When Hf<sub>2</sub>SiN<sub>4</sub> (No. 227) (ε<sub>biax</sub> = +3% in the (111) plane, all other strains zero) is calculated with DFT-r2SCAN, the energy relative to the unstrained cell is 36.82 meV/atom and the mean in-plane stress, positive in tension is 16.34 GPa.
When GaB<sub>5</sub>N<sub>5</sub>P (No. 156) (biaxially strained by +1.2% in the (0001) plane) is calculated with DFT-PBE, the energy relative to the unstrained cell is 3.798 meV/atom and the mean in-plane stress, positive in tension is 6.858 GPa.
When a free-standing 2D crystal of ordered W<sub>0.5</sub>Mo<sub>0.5</sub>S<sub>2</sub> (ΔL/L<sub>0</sub> = +1.5% along the in-plane direction orthogonal to a shortest lattice vector, other dimensions clamped) is calculated with DFT-r2SCAN, the energy relative to the unstrained cell is 2.932 meV/atom and the uniaxial stress, positive in tension is 2.110 N/m.
We ran PET-MAD-S 1.6 (machine-learned potential) on CdSn<sub>3</sub>S<sub>4</sub> (No. 166) (uniaxial ε_[0001] = +3%, ε<sub>⊥</sub> = 0) and found that its energy relative to the unstrained cell is 5.883 meV/atom and its uniaxial stress, positive in tension is 2.612 GPa.
When NiTi2S2Se2 (Cm) (-2% uniaxial strain along [100]) is calculated with PET-OMat-S (machine-learned potential), the energy relative to the unstrained cell is 2.478 meV/atom and the uniaxial stress, positive in tension is -2.259 GPa.
When a free-standing 2D crystal of ordered Sb<sub>2</sub>Se<sub>1.5</sub>Te<sub>1.5</sub> (+1.5% equibiaxial in-plane strain) is calculated with PET-MAD-S 1.6 (machine-learned potential), the energy relative to the unstrained cell is 2.980 meV/atom and the mean in-plane stress, positive in tension is 1.041 N/m.
When ordered Ba<sub>0.5</sub>Sr<sub>0.5</sub>ZrO<sub>3</sub> (No. 123) (ε<sub>biax</sub> = +3.6% in the (001) plane, all other strains zero) is calculated with PET-OMAD-S (machine-learned potential), the energy relative to the unstrained cell is 40.06 meV/atom and the mean in-plane stress, positive in tension is 11.34 GPa.
We ran CHGNet 0.3.0 (machine-learned potential) on V<sub>3</sub>RuCo<sub>2</sub>Si<sub>3</sub> (No. 44) (biaxially strained by -2.4% in the (001) plane) and found that its energy relative to the unstrained cell is 10.52 meV/atom and its mean in-plane stress, positive in tension is -4.528 GPa.
When cubic SnTe (biaxially strained by +2% in the (110) plane) is calculated with DFT-PBEsol, the energy relative to the unstrained cell is 6.478 meV/atom and the mean in-plane stress, positive in tension is 1.703 GPa.
We ran PET-OMat-S (machine-learned potential) on kieserite-type MgH<sub>2</sub>SeO<sub>5</sub> (-3% strain applied along the [010] axis) and found that its energy relative to the unstrained cell is 1.817 meV/atom and its uniaxial stress, positive in tension is -1.701 GPa.
When Cd<sub>2</sub>AsI (No. 156) (applied [0001]–[1-100] shear of +1.5%) is calculated with revPBE+D3, the energy relative to the unstrained cell is 0.023 meV/atom and the shear stress is 0.006 GPa.
When NaNbN<sub>2</sub> (No. 166) (+1% strain applied along the [1-100] axis) is calculated with MACE-MPA-0 (machine-learned potential), the energy relative to the unstrained cell is 1.119 meV/atom and the uniaxial stress, positive in tension is 2.898 GPa.
When Pb<sub>3</sub>SnSeTe<sub>3</sub> (No. 123) (+1% strain applied along the [110] axis) is calculated with DFT (LDA), the energy relative to the unstrained cell is 1.288 meV/atom and the uniaxial stress, positive in tension is 1.329 GPa.
When Nb<sub>4</sub>RuAlC<sub>2</sub> (No. 164) (applied [0001]–[11-20] shear of +2.25%) is calculated with PET-OMAD-S (machine-learned potential), the energy relative to the unstrained cell is 1.506 meV/atom and the shear stress is 1.563 GPa.
When YScInN<sub>3</sub> (No. 44) (applied [001]–[100] shear of +5.4%) is calculated with PET-OMat-S (machine-learned potential), the energy relative to the unstrained cell is 6.903 meV/atom and the shear stress is 2.964 GPa.
When hunchunite (Au<sub>2</sub>Pb) (biaxially strained by +2.4% in the (110) plane) is calculated with DFT (LDA) (remark: doubtful), the energy relative to the unstrained cell is 11.24 meV/atom.
We ran MACE-MPA-0 (machine-learned potential) on InGa<sub>2</sub>N<sub>2</sub>Sb (No. 44) (biaxially strained by -2% in the (001) plane) and found that its energy relative to the unstrained cell is 4.671 meV/atom and its mean in-plane stress, positive in tension is -2.243 GPa.
We ran DFT (LDA) on ordered In<sub>0.5</sub>Ga<sub>0.5</sub>N (No. 115) (+4.5% strain applied along the [001] axis) and found that its energy relative to the unstrained cell is 10.74 meV/atom and its uniaxial stress, positive in tension is 6.531 GPa.
We ran SevenNet-l3i5 (machine-learned potential) on RuOS (No. 31) (biaxially strained by +1.6% in the (001) plane) and found that its energy relative to the unstrained cell is 3.321 meV/atom and its mean in-plane stress, positive in tension is 2.683 GPa.
When rock-salt TiN (uniaxial ε_[001] = +1.6%, ε<sub>⊥</sub> = 0) is calculated with GFN1-xTB (tight binding), the energy relative to the unstrained cell is 3.161 meV/atom and the uniaxial stress, positive in tension is 5.594 GPa.
We ran MACE-MPA-0 (machine-learned potential) on Ga3AlP3As (Cm) (+3% uniaxial strain along [010], other dimensions held) and found that its energy relative to the unstrained cell is 8.434 meV/atom and its uniaxial stress, positive in tension is 4.087 GPa.
We ran MACE-MPA-0 (machine-learned potential) on TiCr<sub>3</sub>O<sub>6</sub> (No. 146) (+2% strain applied along the [1-100] axis) and found that its energy relative to the unstrained cell is 2.206 meV/atom and its uniaxial stress, positive in tension is 3.349 GPa.
We ran rigid-ion Morse (force field) on t-ZrO<sub>2</sub> (biaxially strained by -1.2% in the (110) plane) (remark: doubtful) and found that its energy relative to the unstrained cell is 7.615 meV/atom and its mean in-plane stress, positive in tension is -9.430 GPa.
When FeNi<sub>7</sub> (No. 65) (+1.2% strain applied along the [001] axis) is calculated with PET-OMat-S (machine-learned potential), the energy relative to the unstrained cell is 1.176 meV/atom and the uniaxial stress, positive in tension is 2.816 GPa.